First-principles data

t-ZrO2 (space group P42/nmc) co-doped with 6.25% Ga and 6.25% Sc on cation sites plus 3.12% compensating V_O per O site, no applied stress, one SQS realization with cell contents Zr28Ga2Sc2O62
functional: r2SCAN+rVV10
remark: this method missed its lab check; the polar phase is strongly distorted
E − E_Pca2_1: -33.5 meV per formula unit

unsupported 8-cation-layer Hf0.5Zr0.5O2 (112) slab cleaved from the tetragonal P42/nmc phase, indexed on a 3.6 × 3.6 × 5.2 Å cell, Hf and Zr in alternate planes, with 1 × (3 O replaced by 2 N) on each face per 37 Å² cell
functional: r2SCAN+rVV10
remark: not checked against measurements; it may have no barrier to the lower form; only metastable
relative change in interlayer spacing from the bulk value for cation layers 1 and 2 (layer 1 at the face with the higher vacuum level): -22.1 %
relative change in interlayer spacing from the bulk value for cation layers 2 and 3 (layer 1 at the face with the higher vacuum level): 9.1 %
relative change in interlayer spacing from the bulk value for cation layers 3 and 4 (layer 1 at the face with the higher vacuum level): -0.7 %
relative change in interlayer spacing from the bulk value for cation layers 4 and 5 (layer 1 at the face with the higher vacuum level): 1.3 %
relative change in interlayer spacing from the bulk value for cation layers 5 and 6 (layer 1 at the face with the higher vacuum level): -1.0 %
relative change in interlayer spacing from the bulk value for cation layers 6 and 7 (layer 1 at the face with the higher vacuum level): 8.0 %

CH3C(O)CC(CH3)O(a) → CH3C(C)O(a) + CH3CO(a) on the (110) face of CsCl-prototype RuSi terminated by both Ru and Si
functional: rev-vdW-DF2
remark: this method missed its lab check
transition-state energy relative to the adsorbed reactant: 1.01 eV

gaseous TaF4(OH)⁻, doublet, anion of: tetrafluoro(hydroxo)tantalum
functional: ωB97X-D3(BJ)
shortest Ta–F bond length (central atom to ligand): 1.923 Å
longest centre–ligand distance r_max(Ta–F): 2.006 Å
Ta-O internuclear distance: 1.957 Å
smallest F–Ta–F bond angle: 86 °
max. bond angle F-Ta-F: 163 °
smallest F–Ta–O bond angle: 79 °

3C-SiC (F-43m) with Al on 3.7% of the Si sites (1.8×10²¹ cm⁻³), periodic array of neutral dopants, at the undoped r2SCAN lattice, no spin-orbit coupling
functional: r²SCAN
remark: not checked against measurements
Fermi level position below the valence band maximum of the undoped host at the same hole concentration with a jellium background: 0.179 eV

gas-phase reaction Ti(NEt2)4 → Ti(NEt2)3 + NEt2
functional: PBE0-D3(BJ)
R(Ti-N_LG) in the reactant, LG = leaving group: 1.918 Å
total WMBO to the leaving ligand: 0.95
k_rel (relaxed force constant) of the bond undergoing dissociation: 285 N/m
net Bader charge on the leaving group in the reactant: -0.54 e
D_e (frozen fragment geometries): 362 kJ/mol

zinc-blende GaP, oxygen atom occupying a phosphorus lattice site, defect charge +1, concentration 1e20 cm⁻³, carrier-phonon scattering not included
functional: r2SCAN + T-matrix and Boltzmann transport
remark: this method missed its lab check on dopants that give free carriers; the defect's scattering is probably a little low
lattice thermal conductivity at 300 K with defect scattering from force-constant changes only: 33.6 W/mK

transfer of the cyclo[CCHCHCHCH] ligand from adsorbed Ir(cyclo[CCHCHCHCH])(C2H4)2 to the Al/Ir-terminated IrAl(110) surface to leave adsorbed Ir(C2H4)2
functional: harmonic transition-state theory on r2SCAN+rVV10//rev-vdW-DF2
remark: the same calculation in rev-vdW-DF2 missed its lab check on barriers
lg(k_fwd/s⁻¹) at 200 °C: 2.7
lg(k_fwd/s⁻¹) at 300 °C: 4.7
lg(k_fwd/s⁻¹) at 400 °C: 6.1
log10 of the backward rate constant in site⁻¹ s⁻¹ at 300 °C and unit coverages: 8.1

reduced-density amorphous InGaZnO4 (ρ = 4.75 g cm⁻³), O atom (bonded to 2 In, 1 Ga and 1 Zn; 3.04 Å from the defect) at interstitial H (charge +1; as a hydroxyl; nearest metals Zn at 2.3 Å, Zn at 2.4 Å, In at 2.6 Å, Zn at 2.7 Å and Ga at 2.9 Å)
functional: HSE06 on r2SCAN geometries
remark: such values missed their lab check; a learned potential made the glass
oxygen-17 quadrupolar coupling C_Q: 4.14 MHz

polar orthorhombic (Pca21) ZrO2 with Ge on 6.25% of the cation sites, (111) film at 0% biaxial strain, one quasi-random Zr30Ge2O64 cell, uniform polarization reversal with the polar and spacer layers swapping roles
functional: r2SCAN+rVV10
volume per cation site at the transition state: 33.81 Å^3
calculated bandgap energy (at the transition state): 4.56 eV

Σ61 (650)[001] symmetric tilt grain boundary in diamond-cubic Si
functional: HSE06
remark: from thin grains and few k-points, so it can be tenths of an eV off; may depend on the cell's size
calculated energy gap: 0.99 eV
highest occupied state energy referenced to the bulk valence-band maximum: 0.11 eV
lowest empty level relative to the bulk CBM: -0.04 eV

calcium- and germanium-codoped wurtzite AlN, with 16.7% and 16.7% of cation sites occupied, respectively, no applied stress, one SQS realization with cell contents Al32Ca8Ge8N48
functional: r2SCAN+rVV10
longitudinal bulk acoustic wave velocity along the c axis, open circuit: 9.17 km s⁻¹